With r²SCAN on r²SCAN+rVV10 geometries, we obtain for the adsorbed product of the step O-H* + O-SiF3* → (O)2SiF2* + HF (earlier: SiF4 binds at O-H and loses F as HF) on amorphous SiO2 with 4.1 OH per nm² (coverage 0.69 per nm²) (remark: one small patch, and a learned potential made the glass; the surface is metastable, as it has a lower form; the product may have lower forms) a shift of the vacuum level by the adsorbate (relative to the adsorbate-free surface) of 0.28 eV.